DFT results

According to hybrid DFT (HSE06), Co_{Al} in wurtzite aluminium nitride (charge +1, spin 5/2, about C3v symmetry, nucleus: Al with 4 N at 1.88 to 1.94 Å, 3.1 Å from the atom with the most spin, mean of 3 alike) has a ²⁷Al quadrupolar coupling constant of 6.40 MHz, a η of 0.07, a N↑ − N↓ in the atom's Voronoi cell of 0.011 electrons, a l = 0 projected spin population in the atom's PAW sphere of 0.001 electrons, a PAW-sphere p spin population of the atom of 0.004 electrons and an integrated d spin density inside the atomic PAW sphere of 0.004 electrons.

At the r2SCAN on HSE06 geometries level, interstitial Co in alpha-Al2O3 [R-3c] (charge +1, spin 1, about S6 symmetry, nucleus: Al with 6 O at 1.83 to 2.03 Å, 2.81 Å from the atom with the most spin, mean of 6 alike) shows a ²⁷Al quadrupolar coupling constant of 1.89 MHz and a N↑ − N↓ in the atom's Voronoi cell of -0.002 electrons.